crystal; space group; system; theory; remark; result
tetragonal TaNb5Ir2; P-4m2, No. 115; neutral iridium-on-tantalum antisite, simulation box of 32 atoms; optB88-vdW; -; density of states within about 0.4 eV of the Fermi energy 0.796 states/eV per atom
tetragonal RuRh8; I4/mmm, No. 139; -; r2SCAN; -; density of states within about 0.4 eV of the Fermi energy 1.138 states/eV per atom
monoclinic bismuth phosphide (BiP); P2/m, No. 10; neutral phosphorus-site vacancy, simulation box of 32 atoms; HSEsol; -; density of states within about 0.4 eV of the Fermi energy 0.194 states/eV per atom
tetragonal Ru3CoAl4; P4/mmm, No. 123; nickel dopant on a cobalt site, 1 out of 4; r2SCAN; -; density of states within about 0.4 eV of the Fermi energy 0.637 states/eV per atom
Sn3CuO4; -; phosphorus dopant on an oxygen site (next to 4 Sn) in a sheet, 1 out of 16; r2SCAN; -; density of states within about 0.4 eV of the Fermi energy 0.324 states/eV per atom
hexagonal YErNi6Si4; P6/mmm, No. 191; -; HSE06; "not the ground state; doubtful: the cells may be in different spin or electronic states, so their differences needn't come from the stated change"; "density of states within about 0.4 eV of the Fermi energy 0.504 states/eV per atom; mixing energy relative to YNi3Si2 and ErNi3Si2 in the P6/mmm structure -11.43 meV/atom"
tetragonal CaNiRuGe2; I-4m2, No. 119; neutral nitrogen interstitial, simulation box of 25 atoms; r2SCAN; -; density of states within about 0.4 eV of the Fermi energy 0.400 states/eV per atom
Ta3W2Mo3P8; Pm; neutral P vacancy (site 8 of 8), 32-atom cell; r2SCAN; -; density of states within about 0.4 eV of the Fermi energy 0.442 states/eV per atom
FeGa; R-3m; Cr substituting for Fe (site 2 of 3), 1 in 13; PBEsol; doubtful; "density of states within about 0.4 eV of the Fermi energy 0.757 states/eV per atom; spin polarisation in the vicinity of the Fermi level -30.13 %; M_tot per cell 18.21 μB; maximum atom-resolved spin moment 2.165 μB"
hexagonal La3Co3Sb; P6_3/m, No. 176; -; r2SCAN; -; "density of states within about 0.4 eV of the Fermi energy 0.954 states/eV per atom; spin polarisation in the vicinity of the Fermi level -44.51 %; maximum atom-resolved spin moment 1.675 μB"
orthorhombic Ti5Si; Cmmm, No. 65; -; PBEsol; doubtful: it relaxed to a cell whose proportions differ from the given one's by over 8%; density of states within about 0.4 eV of the Fermi energy 1.324 states/eV per atom
trigonal Rh2Pd; P-3m1, No. 164; neutral boron interstitial, simulation box of 27 atoms; PBEsol; -; density of states within about 0.4 eV of the Fermi energy 1.443 states/eV per atom
MoVS3Se; -; I substituting for S (site 2 of 3) in a sheet, 16.7% I; PBEsol; -; density of states within about 0.4 eV of the Fermi energy 0.417 states/eV per atom
trigonal diniobium carbide (Nb2C); P-3m1, No. 164; -; SCAN+rVV10; -; density of states within about 0.4 eV of the Fermi energy 0.445 states/eV per atom
Ca3Cu2O4Br2; I4/mmm; Cl substituting for Br, 10% Cl; r2SCAN+D3(BJ); -; density of states within about 0.4 eV of the Fermi energy 0.139 states/eV per atom
tetragonal Fe2Pd9Bi; P4/mmm, No. 123; -; rMS-RPBEl; -; "density of states within about 0.4 eV of the Fermi energy 0.763 states/eV per atom; spin polarisation in the vicinity of the Fermi level -38.30 %; maximum atom-resolved spin moment 3.520 μB"
orthorhombic Li2Tl; Cmcm, No. 63; -; MS-PBEl; -; density of states within about 0.4 eV of the Fermi energy 0.287 states/eV per atom
trigonal Ta4Nb4CN3; P3m1, No. 156; neutral carbon-on-nitrogen antisite (site 3 of 3), simulation box of 48 atoms; r2SCAN; -; density of states within about 0.4 eV of the Fermi energy 0.397 states/eV per atom
tetragonal Ca2Pt4AgGa3; P-4m2, No. 115; neutral gallium-site vacancy (8-fold site), simulation box of 30 atoms; BLYP; -; density of states within about 0.4 eV of the Fermi energy 0.337 states/eV per atom
monoclinic Ge2Sn3C3; Pm, No. 6; -; PBEsol; -; density of states within about 0.4 eV of the Fermi energy 0.108 states/eV per atom
osbornite (titanium nitride); -; -; r2SCAN; -; density of states within about 0.4 eV of the Fermi energy 0.409 states/eV per atom
hexagonal BaRh2In9; P6/mmm, No. 191; mercury dopant on an indium site (10-fold site), 1 out of 18; r2SCAN; -; density of states within about 0.4 eV of the Fermi energy 0.244 states/eV per atom
orthorhombic V12CuGe3; Pmmm, No. 47; neutral vanadium-site vacancy (site 1 of 5), simulation box of 32 atoms; r2SCAN; -; density of states within about 0.4 eV of the Fermi energy 1.072 states/eV per atom
tetragonal Sr3Sn4Sb; I4/mcm, No. 140; barium dopant on a strontium site (11-fold site), 1 out of 12; HISS; -; density of states within about 0.4 eV of the Fermi energy 0.401 states/eV per atom